First-principles data

wurtzite-stannite Cu2ZnGeS4 in Pmn21, Ag substituting for Cu, 1 in 8 | DFT (PBEsol) | calculated maximum gap around the Fermi energy: 0.493 eV | calculated energy gap between occupied and unoccupied states: 0.493 eV; vs experimental value: undoped Cu2ZnGeS4 (orthorhombic, Pmn21): band gap 2.2 eV
SiAsS in P-1 | r2SCAN+D3(BJ) | formation enthalpy: -0.4 eV atom⁻¹
SrRh<sub>2</sub>Ga<sub>2</sub> in I4/mmm, tetragonal | PET-OMat-S (machine-learned potential) | lowest zone-center optical phonon frequency (negative if imaginary): 102.2 cm-1
Au3SbBi2, (100) film, about 14 Å thick ({11-20} on the underlying hexagonal axes), with Pb for the outermost Bi | DFT (PBEsol) | calculated VBM–CBM gap: 0.0 eV
ordered AuIn<sub>0.5</sub>Al<sub>1.5</sub> in P-4m2, tetragonal, neutral Au interstitial, pure-element reservoirs, 24-atom supercell | PET-OMat-S (machine-learned potential) | formation energy E<sub>f</sub>: 0.6 eV
Co<sub>2</sub>PtNi<sub>3</sub>Al<sub>6</sub>, film, in (100) orientation,, ~12 Å slab cut parallel to {102} of the tetragonal parent structure, with Cu occupying the outermost Co sites | DFT (r2SCAN) (remark: doubtful) | WF: 4.7 eV
chalcopyrite CuBS<sub>2</sub>, Br on the S site, on 1 of 16 sublattice sites | SOGGA (remark: doubtful) | total spin magnetic moment of the cell: 0.288 Bohr magnetons | largest local magnetic moment (spin contribution): 0.045 Bohr magnetons
Y2VO5 in C2/c, In substituting for V, 1 in 4 | DFT (r2SCAN) | calculated energy gap between occupied and unoccupied states: 0.357 eV
ZrTeSe<sub>4</sub> in C2/m, monoclinic | rVV10 | mean atomic volume: 27 Å³ per atom
IrPd<sub>8</sub> (0 0 1) in I4/mmm, tetragonal, slab thickness = 5.8 Å | vdW-DF2 | WF: 5.5 eV
Sr<sub>3</sub>Ga<sub>3</sub>N<sub>5</sub> in P-1, triclinic, neutral vacant Sr site (site 3 of 3), 44-site supercell | DFT (PBEsol) (remark: doubtful: the moment doesn't fit the electron count, so bands are partly filled on this k-mesh) | total spin magnetic moment of the cell: 1.335 Bohr magnetons | largest local magnetic moment (spin contribution): 0.250 Bohr magnetons
Zr3Pd3GeSi2 in Imm2 | GLLB-SC (remark: doubtful) | effective mass of electrons: 0.57 m_e
TiFeCoGa (1 1 0) in F-43m, cubic, slab thickness = 8.1 Å | MACE-MPA-0 (machine-learned potential) | surface formation energy: 2.2 J/m²
CsCuCoS<sub>2</sub> (1 0 0) in I-4m2, tetragonal, slab thickness = 5.7 Å | DFT (r2SCAN) (remark: doubtful) | WF: 3.7 eV
BaCu2Se2 in Pnma, (001) surface, 16.0 Å film | hybrid DFT (HSE06) (remark: doubtful: it includes the strain energy of another functional's geometry) | surface formation energy: 0.7 J/m²
Sr<sub>2</sub>Zn<sub>4</sub>Ga<sub>3</sub>Ge in C222, orthorhombic, Al on the Ga site (4-fold site), on 1 of 9 sublattice sites | BEEF-vdW (remark: doubtful: it includes the strain energy of another functional's geometry) | substitution energy: 0.2 eV
ZrMn6AlSn5 in P-6m2, Sb substituting for Sn (site 2 of 4), 6.67% Sb | DFT (PBEsol) (remark: doubtful: the average over energy may be far from the value at the Fermi level itself, and can even change the other way) | DOS within ~0.4 eV of E<sub>F</sub>: 0.600 states/eV per atom | spin polarisation in the vicinity of the Fermi level: 5.55 %
Ca2Pd7GaP3 in I-4m2, neutral Pd vacancy (site 3 of 4), 26-atom cell | DFT (PBEsol) | DOS within ~0.4 eV of E<sub>F</sub>: 0.394 states/eV per atom
Nb<sub>4</sub>GeC<sub>2</sub>Sb in P-6m2, hexagonal, Al on the Ge site, on 1 of 4 sublattice sites | DFT (r2SCAN) | substitution energy: 0.5 eV
KNaCdSnS<sub>4</sub> in I-4, tetragonal, Au on the Cd site, on 1 of 4 sublattice sites | HSEsol (remark: doubtful) | calculated maximum gap around the Fermi energy: 1.093 eV
TaCo<sub>2</sub>Ni (1 0 0) in I-4m2, tetragonal, slab thickness = 3.6 Å | hybrid DFT (HSE06) (remark: doubtful: it includes the strain energy of another functional's geometry) | surface formation energy: 2.7 J/m²
ordered W<sub>0.2</sub>Mo<sub>0.8</sub>SSe in Cm, monoclinic, two-dimensional (2D) nanosheet, N = 2 layers | HSE06+D3(BJ) (remark: doubtful) | E<sub>vac</sub> − E<sub>VBM</sub>: 5.8 eV
Nb<sub>4</sub>AuSiC<sub>2</sub> in P-6m2, hexagonal | DFT (r2SCAN) | mean atomic volume: 15 Å³ per atom
WMn2Si in Fm-3m, (110) surface, 10.1 Å film | hybrid DFT (HSE06) (remark: doubtful: it includes the strain energy of another functional's geometry) | surface formation energy: 2.1 J/m²